Crystal	Symmetry	System	Method	Remark	Result
isolated neutral Pd–Re diatomic system	-	lowest electronic state found, head-on collision, by centre-of-mass energy	scalar-relativistic CCSD(T)	not checked against measurements; lacks spin-orbit coupling, which matters here; less sure, as one determinant describes the pair poorly	r_min at 1 eV 1.944 Å; r_min at 3 eV 1.840 Å; r_min at 10 eV 1.654 Å
clean (111) surface of copper	-	surface Cu atom (bonded to H and 9 Cu; level with the adsorbate-free surface's top heavy atom; one of 2 alike) beside reacted H2 (split into 2 × H (on Cu)), coverage 1.14 per nm²	r2SCAN ΔSCF on r2SCAN+rVV10 geometries	other products may be lower	BE(Cu 2p3/2) relative to the Fermi edge with single-line experimental calibration 932.86 eV; Cu 2p3/2 binding energy shift relative to the substrate peak 0.06 eV; initial-state contribution to the Cu 2p3/2 core-level shift relative to the substrate peak 0.08 eV; Cu 2p3/2 final-state shift vs. the substrate line -0.02 eV
clean C54-TiSi2(001) surface	-	reaction MoO2(acac)2 → MoO(acac)2* + O* (with further changes of bonds; MoO2(acac)2 = bis(acetylacetonato)dioxomolybdenum), 1.57 nm² cell	optB88-vdW//r2SCAN+rVV10	r2SCAN+rVV10 missed its lab check on barriers; a higher saddle may lie on the way; its electronic state is in doubt; other bonds change too; the slab has a lower form	apparent barrier (transition state vs. separated reactants) -5.49 eV; highest energy barrier from a minimum lying on the path itself 0.05 eV
the gas-phase dissociative ionization e⁻ + CrOBr3 → CrBr3⁺ + O + 2 e⁻	-	-	ωB97M-V//ωB97X-D3(BJ)	not checked against measurements; unsure, as CCSD(T) disagrees; a ground state's spin is unsure; spin-contaminated	minimum energy thermochemically required for the reaction at 0 K 13.63 eV
first intermediate in the aqueous cleavage of the Si-N bond of Si(NHSiH3)(OH)2-NHSiH3 (a cluster model of silicon nitride) by water	-	3 further explicit waters, in pure water, associative path; at this point: adduct	ωB97M-V/SMD//B3LYP-D4	-	Wiberg bond index of the Si–N bond to the leaving group 0.62; intrinsic atomic orbital partial charge on the central silicon atom 1.78 e; intrinsic atomic orbital (IAO) charge of the departing nitrogen -1.12 e
the aqueous cleavage of the Si-O bond of Si(C2H5)(OH)2-OSiH3 (a cluster model of a low-k film or a silane's monolayer) by HF2⁻	-	3 further explicit waters, etchant at 1 mol/L, associative path	r2SCAN-D4/SMD//B3LYP-D4	this method missed its lab check	Gibbs free energy of association of the separated reactants into the reactant complex at 25 °C 7.2 kJ/mol; Gibbs energy of activation Δ‡G for TS1 measured from the isolated reactants (formation of the Si-F bond, 25 °C) 53.4 kJ/mol; free energy ΔG of the reaction intermediate referenced to infinitely separated reactants (adduct, 25 °C) 43.3 kJ/mol; free energy of the second transition state (Si–O bond breaking and hydrogen transfer) with respect to the isolated reactants at 25 °C 56.3 kJ/mol; Gibbs free energy change from the separated reactants to the product complex at 25 °C 6.2 kJ/mol
clean (0001) surface of cobalt	-	surface Co atom (bonded to 9 Co, and to N of the adsorbate; 0.2 Å above the adsorbate-free surface's top heavy atom; one of 2 alike) beside intact adsorbed SiMe2(NMe2)2, coverage 1.19 per nm²	RPBE ΔSCF on r2SCAN+rVV10 geometries	its lab check passed, but had no case like this; about the mean of a spin-split line	Co 2p3/2 binding energy shift relative to the substrate peak -0.17 eV
missing O atom near the interface of amorphous Al2O3 with amorphous InGaZn4O7	-	3.0 Å into the amorphous Al2O3 from interface 2, at a site bonded to 3 Al, Fermi level at the VBM of amorphous InGaZn4O7, against O2 molecules	HISS	one site in one model; includes a wider rearrangement of the stack; not converged with the cell's size; a lower structure may be missing; not checked against measurements	formation energy of the defect with charge q = +2 -0.63 eV
O-site vacancy in amorphous quaternary In–Ga–Zn–O, In:Ga:Zn = 1:3:2	-	mean over 3 sites with 1 In + 1 Ga + 1 Zn around the O site	HSE06	a learned potential made the glass; not checked against measurements; the RPA puts such levels lower in energy	(2+/0) transition level below the conduction band 0.26 eV; +2/0 transition level below the conduction band, with both charges kept at one site 0.26 eV
Si(100)-(2×1), with one OH and one H on each dimer, and every OH on the same side of the row	-	C atom (in CHF2; bonded to H and 2 F, and to O of the surface) of reacted CF2 (turned into CHF2 (with H from the slab, on O)), coverage 0.85 per nm²	r2SCAN on r2SCAN+rVV10 geometries	other products may be lower	Bader effective charge of carbon in the ground state 1.76 e
CHF2CF2CH2F(g) dissociating to CHF2CF2(g) and CH2F(g)	-	parent molecule: 1,1,2,2,3-pentafluoropropane	CCSD(T)//ωB97X-D3(BJ)	not checked against measurements	bond dissociation energy (BDE) at 0 K 4.08 eV
F_O in amorphous In-Ga-Zn-O (In:Ga:Zn = 1:4:1)	-	at an O site originally bonded to Ga at 1.81 Å, Ga at 1.87 Å, Zn at 1.94 Å	HSE06 (relaxed in HSE06)	a learned potential made the glass; not checked against measurements; one site in one model	(+/−) transition level below the conduction band -0.49 eV
B2 nickel beryllide	-	r2SCAN structure	PBEsol + Boltzmann transport with a constant relaxation time	the same calculation in r2SCAN missed its lab check on Hall coefficients for a constant mean free path; the lattice has imaginary phonons at 295 K in one or more functionals; the mean Hall coefficient's sign depends on the scattering that is assumed	ordinary low-field Hall coefficient RH at 295 K (negative for electrons) 0.614 ×10⁻¹⁰ m³/C
isolated neutral Ne–Co diatomic system	-	lowest electronic state found, head-on collision, by centre-of-mass energy	scalar-relativistic CCSD(T)	not checked against measurements	r_min at 10 eV 1.309 Å; r_min at 30 eV 1.076 Å; r_min at 100 eV 0.821 Å; r_min at 300 eV 0.594 Å; r_min at 1000 eV 0.4059 Å; r_min at 3000 eV 0.2613 Å
single-silanol-terminated (101) surface of α-cristobalite SiO2 with a hydroxyl density of 4.9 nm⁻²	-	etch step (*O)3SnF + HF(g) + H2O(g) → (*O)2SnF2···*OH + H2O(g) (HF adding across the Sn-O back bond, with H2O as the proton's relay; Sn in place of the reacting Si atom), 1.63 nm² cell	RPBE//r2SCAN+rVV10	r2SCAN+rVV10 missed its lab check on barriers; no saddle was found; the barrier from the intact adsorbed state is unknown	max(E_later − E_earlier) over all pairs of states on the reaction pathway, desorption included 0.39 eV
hydroxylated monoclinic HfO2(-111), with 2.3 terminal OH and 2.3 bridging OH per nm²	-	C atom (bonded to 2 H, N and C; one of 3 alike) of intact adsorbed NEt3, coverage 0.76 per nm²	PBEsol ΔSCF on r2SCAN+rVV10 geometries	not checked against measurements	core-level C 1s binding-energy shift (relative to C bonded to 2 H, N and C in gaseous NEt3) -0.54 eV
two-step thermal ALD of molybdenum on Mo(110) (cyclopentadienylmolybdenum tricarbonyl hydride, then N2H4)	-	doses: 10 Pa for 2 s then 100 Pa for 10 s, with 5 s purges	a mean-field microkinetic model on RPBE//rev-vdW-DF2 (worse than guessing on published processes)	this model missed its lab check; the model has no sink for the precursor's carbon, so any that stays limits growth; saturation is unsure, as dense layers rebuild the surface; no growth of Mo, with solid C favoured; that may be false, as this functional puts deposition too far uphill; the precursor alone deposits more if its residues can form a compound	net Mo growth per cycle at 300 °C 0.00 atoms/nm²
single Al atom on free-standing ML 1H-WS2 with one empty S column	-	-	rev-vdW-DF2 on r2SCAN+rVV10 geometries	not checked against measurements; assumes that the spin changes freely	penetration barrier through the sheet from the landing site 3.13 eV
N occupying the oxygen site in a-InGaZnO4	-	at an O site originally bonded to Ga at 1.91 Å, In at 2.14 Å, In at 2.26 Å, In at 2.33 Å	HSE06	a learned potential made the glass; not checked against measurements, and a related check on crystals missed; the RPA puts such levels lower in energy; one site in one model	(+/−) transition level below the conduction band 1.15 eV
gas-phase reaction SbCl3(CO) → SbCl3 + CO	-	-	ωB97M-V//PBE0-D3(BJ)	not checked against measurements; a ligand is only loosely held	bond dissociation enthalpy at 298 K 8.0 kJ/mol; ΔrG (298 K, 1 bar) -24 kJ/mol; ΔrG (500 K, 1 bar) -49 kJ/mol; ΔrG (700 K, 1 bar) -73 kJ/mol
H-adsorbed Al(100) (θ = 3.1 H/nm², initially adsorbate-free surface)	-	reaction 1/2 H2(g) → H(surface), 1.27 nm² cell	rev-vdW-DF2//r2SCAN+rVV10	r2SCAN+rVV10 missed its lab check	average reaction energy from zero to this coverage 0.04 eV; average reaction energy from 0.8 per nm² to this coverage 0.02 eV
gaseous ReCp(CO)2(PH3)	-	-	PBE0-D3(BJ)	-	shortest Re-C bond in the coordination sphere of the central atom 1.895 Å; upper end of the range of central Re to ligand C distances 2.305 Å; Re-P bond length (central atom to ligand) 2.298 Å; q_IAO of the central Re 0.40 e; q(Re) of the central atom from Bader analysis 1.01 e
I dissociation step SiI3N(C(CH3)(NCH(CH3)2))(CH(CH3)2)(ad) → SiI2N(C(CH3)(NCH(CH3)2))(CH(CH3)2)(ad) + I(ad) on the Co/Si-terminated CoSi(100) slab	-	-	harmonic transition-state theory on optB88-vdW//rev-vdW-DF2	the same calculation in rev-vdW-DF2 missed its lab check on barriers; an adsorbate has partly split; a lower, chelated state may have been missed; only an estimate, as no saddle converged	log10 k_fwd (s⁻¹) at 200 °C 11.2; log10 k_fwd (s⁻¹) at 300 °C 11.4; log10 k_fwd (s⁻¹) at 400 °C 11.5
amorphous Si3N4	-	reaction Si-N + H2S → Si-SH + H-N of one molecule with one Si-N bond, lowest found in a search over such bonds	rev-vdW-DF2 on r2SCAN+rVV10 geometries	barely checked against measurements; a learned potential made the glass; probably about 0.2 eV too low, to judge by coupled cluster on molecules; the molecule may have easier ways to react	TS energy (relative to the isolated molecule and bare glass) 3.32 eV
elementary step H2* → 2 H* on IrAl(110) with mixed Al/Ir termination	-	-	optB88-vdW//rev-vdW-DF2	the same calculation in rev-vdW-DF2 missed its lab check; it probably has a faster way to split; the saddle is mainly another motion than the bond's breaking	transition-state energy relative to the adsorbed reactant 0.13 eV; transition-state energy relative to the gas-phase reactant 0.08 eV
CHCCHCCCHCHO/Ru(10-11)	-	-	optB88-vdW//rev-vdW-DF2	the same calculation in rev-vdW-DF2 missed its lab check on binding energies	free energy of adsorption with harmonic vibrational contributions at 200 °C and 10 Pa -5.53 eV; free energy of adsorption with harmonic vibrational contributions at 300 °C and 10 Pa -5.17 eV; free energy of adsorption with harmonic vibrational contributions at 400 °C and 10 Pa -4.82 eV
Au3Zr	Pmmn	with the a axis shorter than b	RPBE	not checked against measurements	EPC constant λ 0.445; a-axis transport EPC constant 0.445; b-axis transport EPC constant 0.493; transport electron-phonon coupling strength λtr for current along c 0.477; Allen-Dynes logarithmic average phonon frequency 9.08 meV
MnP-type nickel monosilicide	-	Sn_{Ni}	PBEsol	not checked against measurements	lowest eigenvalue of the elastic dipole tensor (positive for lattice expansion) 14.5 eV; intermediate principal elastic dipole component (sign convention: positive = expansive) 20.5 eV; highest principal component of the elastic dipole tensor, P_max (positive for expansion of the host) 22.4 eV
gas-phase ion-pair formation e⁻ + AlMe(OH)2 → AlMe(OH)⁺ + OH⁻ + e⁻	-	-	r2SCAN-D4//ωB97X-D3(BJ)	not checked against measurements	minimum energy thermochemically required for the reaction at 0 K 10.45 eV
hydroxylated m-ZrO2(-111) with 4.5 bridging OH/nm²	-	reaction O-H* + SiMe2(NMe2)2 → O-SiMe2(NMe2)* + HNMe2 (SiMe2(NMe2)2 = bis(dimethylamino)dimethylsilane), 1.33 nm² cell, gas at 10 Pa	transition-state theory on r2SCAN+rVV10	this method missed its lab check on sticking probabilities; includes a rearrangement of the surface	log10 of the net rate per site in s⁻¹ at 150 °C, ignoring competing reactions 1.1; log10 of the net rate per site in s⁻¹ at 250 °C, ignoring competing reactions 0.7; log10 of the net rate per site in s⁻¹ at 350 °C, ignoring competing reactions 0.1; log10 of the net rate per site in s⁻¹ at 450 °C, ignoring competing reactions -0.4
gas-phase reaction Ti(iBu)4 → Ti(iBu)3 + iBu	-	-	r2SCAN-D4//PBE0-D3(BJ)	-	bond dissociation enthalpy at 298 K 248.3 kJ/mol
isolated neutral Ni–Pt diatomic system	-	lowest electronic state found, head-on collision, by centre-of-mass energy	scalar-relativistic CCSD(T)	not checked against measurements; lacks spin-orbit coupling, which matters here; less sure, as one determinant describes the pair poorly	r_min at 1 eV 1.746 Å; r_min at 3 eV 1.677 Å; r_min at 10 eV 1.531 Å